According to r²SCAN+rVV10 with HSE06 band edges, the MoSi₂ (101)/GaSb (110) interface (remark: this method failed a lab check: a barrier's change between two metals on one substrate) has an n-type barrier height of 0.03 eV and a p-type barrier height of 0.59 eV. At the r²SCAN+rVV10 level, SrSn (010) on Ba₃As₂O₈ (0001) (remark: this method failed a lab check: work of separation) shows a work of separation per unit area of 0.66 J m-2. According to r²SCAN+rVV10 with HSE06 band edges, the NbRh₃ (100)/cubic PbTiO₃ (100) interface (remark: this method failed a lab check: a barrier's change between two metals on one substrate) has an n-type barrier height of 0.27 eV and a p-type barrier height of 2.43 eV. According to r2SCAN, a LaPd₃/Si (111) Schottky contact has an interface energy of -0.15 J m-2. At the r²SCAN+rVV10 level, Y₂O₃ (110) on BeSe (110) shows a work of separation per unit area of 1.86 J m-2, a d_min (film–substrate) of 1.54 Å and a dipole-induced potential shift at the interface of -3.16 eV. At the r²SCAN+rVV10 level, MgTe₂O₅ (110) on ZnIn₂Te₄ (100) shows a work of separation per unit area of 0.36 J m-2, a d_min (film–substrate) of 2.04 Å and a dipole-induced potential shift at the interface of -0.60 eV. At the r²SCAN+rVV10 level, trigonal SiO₂ (101̄0) on TiAl (101) (remark: an idealized interface; this method failed its lab check) shows a relaxed-ion A/C of the interface of -1.8 m²/F and a relaxed-ion interfacial contribution to the equivalent oxide thickness of -0.6 Å. At the r²SCAN+rVV10 level, Sb₂Te (0001) on AlGaN₂ (100) [wurtzite (11-20)] (remark: this method failed a lab check: work of separation) shows a work of separation per unit area of 0.58 J m-2. At the r²SCAN with HSE06 band edges level, an AuCu/GaN (101̄0) Schottky contact (remark: this method failed its lab check) shows an n-type barrier height of 1.49 eV and a p-type barrier height of 1.66 eV. At the r²SCAN+rVV10 level, NaBr (100) on Mg₂Sn (111) shows a work of separation per unit area of 0.40 J m-2, a d_min (film–substrate) of 2.75 Å and a dipole-induced potential shift at the interface of -0.87 eV. At the r2SCAN level, crystalline IrNi on amorphous Al2O3 with 4.5 O/nm² between them (remark: a learned potential made the glass; this method failed its lab check) shows an EWF of 5.656 eV. At the r²SCAN with HSE06 band edges level, crystalline Ta₃Sc on a ZrO₂ substrate, interfacial oxygen 4.5 nm⁻² (remark: a learned potential made the glass; doubtful) shows a p-type barrier height of 4.346 eV. At the r²SCAN+rVV10 with HSE06 band edges level, the TaSi₂ (101̄0)/Cu₃TaSe₄ (110) interface (remark: this method failed a lab check: a barrier's change between two metals on one substrate) shows an n-type barrier height of 1.21 eV and a p-type barrier height of 1.19 eV. According to r²SCAN with HSE06 band edges, a Mo₅Si₃/Si (111) Schottky contact, with interfacial Be (remark: this method failed its lab check) has an n-type barrier height of 0.68 eV and a p-type barrier height of 0.43 eV. At the r2SCAN level, crystalline Pt on an Al₂O₃ substrate, interfacial oxygen 2 nm⁻² (remark: a learned potential made the glass; this method failed its lab check) shows an EWF of 6.118 eV. At the r2SCAN level, Al on an Al₂O₃ substrate (remark: a learned potential made the glass) shows a work function Φ of the detached electrode of 4.171 eV and an unrelaxed W_ad of 1.594 J m-2. According to r²SCAN+rVV10, Ti₃B₄ (001) on rhombohedral BaTiO₃ (112̄0) has a d_min (film–substrate) of 1.83 Å and a dipole-induced potential shift at the interface of 0.11 eV. At the r²SCAN+rVV10 level, Hf₅Ge₃ (101̄0) on FeSi (110) (remark: this method failed a lab check: work of separation) shows a work of separation per unit area of 4.54 J m-2. At the r²SCAN+rVV10 with HSE06 band edges level, Ta₂O₅ (100)/RbYS₂ (101̄4) shows a valence band discontinuity ΔE_v (positive if higher in Ta₂O₅) of -2.60 eV and a conduction band discontinuity ΔE_c (positive if higher in Ta₂O₅) of -1.14 eV. At the r²SCAN+rVV10 with HSE06 band edges level, the YPd₃ (111)/hexagonal BN (0001) interface (remark: this method failed a lab check: a barrier's change between two metals on one substrate) shows an n-type barrier height of 1.89 eV and a p-type barrier height of 3.63 eV. According to r²SCAN+rVV10 with HSE06 band edges, monolayer WSi2N4 on W(111) (remark: this method failed a lab check: a barrier's change between two contacts, against spectra) has an n-type barrier height of 0.444 eV and a p-type barrier height of 2.25 eV. At the r²SCAN+rVV10 with HSE06 band edges level, R-3m HgIn(01-12) on Pnma Sr2Sn(100) (remark: this method failed a lab check: a barrier's change between two metals on one substrate) shows an n-type barrier height of 0.22 eV and a p-type barrier height of 0.31 eV. At the r²SCAN+rVV10 with HSE06 band edges level, a vertical HfS₃/InSe heterostructure of monolayers shows a conduction band discontinuity ΔE_c (positive if higher in HfS₃) of -0.538 eV. According to r2SCAN, crystalline Zr₃ScN₄ on a ZrO₂ substrate, interfacial oxygen 2 nm⁻² (remark: a learned potential made the glass) has a work function Φ of the detached electrode of 4.653 eV and an unrelaxed W_ad of 4.246 J m-2. At the r2SCAN level, Fe_Al or Fe_In at the In₀.₅Al₀.₅As/InP(001) interface (1.43×10¹⁴ per cm²) shows a segregation energy from bulk InP of -0.03 eV, a segregation energy from bulk In₀.₅Al₀.₅As of -0.12 eV, a partition energy in In₀.₅Al₀.₅As relative to InP of 0.09 eV and a change in band lineup (In₀.₅Al₀.₅As minus InP) of -0.02 eV. According to HSE06 + SOC, the Si/Ge₀.₉₆₈₇₅Sn₀.₀₃₁₂₅ heterojunction, coherently strained to (001)-oriented Si₀.₅Ge₀.₅ has a conduction band discontinuity ΔE_c (positive if higher in Ge₀.₉₆₈₇₅Sn₀.₀₃₁₂₅) of 0.622 eV, a valence band discontinuity ΔE_v (positive if higher in Si) of -0.859 eV, a calculated energy gap of Si of 0.793 eV and a calculated energy gap of Ge₀.₉₆₈₇₅Sn₀.₀₃₁₂₅ of 0.555 eV. According to r2SCAN, Bi₃Cd on an Al₂O₃ substrate (remark: a learned potential made the glass) has a work function Φ of the detached electrode of 4.082 eV and an unrelaxed W_ad of 0.330 J m-2. According to r2SCAN, a Tm/4H-SiC (0001) Schottky contact has an interface energy of 0.33 J m-2. According to r2SCAN, SiO₂(amorphous)/HfO₂(largely crystalline) with a layer of 75% Gd–25% Lu mixed oxide (remark: a learned potential made the glass) has a shift in threshold voltage of -0.464 V, an added thickness of 2.630 Å and a formation energy E_f per cation (crystalline oxide reference) of -0.035 eV. According to r²SCAN+rVV10, HfSiS (001) on Rb₂PtC₂ (101̄0) (remark: this method failed a lab check: work of separation) has a work of separation per unit area of 0.42 J m-2. According to r2SCAN, a VPd₂/InGaAs₂ (110) Schottky contact has an interface energy of 0.37 J m-2. At the r²SCAN+rVV10 level, R-3m Cs2O(10-14) on P21/c HfO2(111) shows a work of separation per unit area of 0.88 J m-2, a d_min (film–substrate) of 1.88 Å and a dipole-induced potential shift at the interface of -2.69 eV.